[r²SCAN+U] MgNiPdF6 (space group P42nm, no. 102): electron eff. mass (ab plane) = 6.9 m_e
[r2SCAN] K6PbO5 (space group I4mm, no. 107): avg. Bader charge (K) = 0.80 e, avg. Bader charge (Pb) = 1.86 e, avg. Bader charge (O) = -1.33 e
[r²SCAN+rVV10] FrBaTaS4 (space group P21/m, no. 11): electron DOS mass mde = 5.4 m_e, conduction-band effective DOS at 300 K = 3.1e+20 cm⁻³, E_CB2 − E_CB1 = 0.00 eV, hole eff. mass = 1.6 m_e, m*_DOS,h = 2.9 m_e, 300 K effective density of valence-band states NV = 1.2e+20 cm⁻³
[r²SCAN+rVV10] C14H13ClCuN2O6 (space group P-1, no. 2): net spin moment = 0.03 Bohr magnetons per atom
[r2SCAN] Hf2ZrTi3N6 (space group C2/m, no. 12): DOS at EF = 0.38 per eV per atom
[r2SCAN] PmCmV2O8 (space group I-4m2): 300 K effective density of valence-band states NV = 6.8e+20 cm⁻³, valence-band separation Ev1 − Ev2 within the VBM spin channel = 0.00 eV, energy spacing ΔE between the α- and β-spin valence-band tops = 0.77 eV
[r²SCAN+U] PuZrF6 (space group R-3m, no. 166): plutonium site moment = 5.14 μ_B, zirconium site moment = 0.08 μ_B
[r2SCAN] NbPdCu4 (space group F-43m, no. 216): ε2 at 0.5 eV excluding the intraband (Drude) term = 41, ε2 at 0.75 eV excluding the intraband (Drude) term = 56, ε2 at 1 eV excluding the intraband (Drude) term = 53, ε2 at 1.25 eV excluding the intraband (Drude) term = 37, ε2 at 1.5 eV excluding the intraband (Drude) term = 38, ε2 at 2 eV excluding the intraband (Drude) term = 21
[r²SCAN+rVV10] Pt5RhSe12 (space group C2/m, no. 12): average volume per atom = 21.2 Å3/atom
[r2SCAN] Mg8ZnIn5 (space group I-4, no. 82): DOS at EF = 0.37 per eV per atom
[r2SCAN] Ti5FeIr4 (space group P4/mmm, no. 123): Drude plasma frequency = 4.15 eV, root-mean-square Fermi velocity = 3.52 ×10⁵ m/s, interconnect figure of merit ρλ = 11.3 ×10⁻¹⁶ Ω m², minimum unscreened plasma frequency = 4.06 eV, maximum Drude plasma frequency = 4.19 eV, ρ × λ (best axis) = 10.9 ×10⁻¹⁶ Ω m²
[r²SCAN+U+rVV10] MnPaI6 (space group C2/m): ΔHf = -0.99 eV per atom